Simulation summary

Crystal, Symmetry, Theory, σ_abs/V for a small spherical nanoparticle in water at λ = 400–700 nm [μm²/μm³], σ_abs/V for a small spherical nanoparticle in water at λ = 700–1350 nm [μm²/μm³]
Sc4GeSbTe2, "P2/m, monoclinic", r2SCAN, 14, 4.7
Y2ZnIn3, Pmm2, r2SCAN, 13, 5.4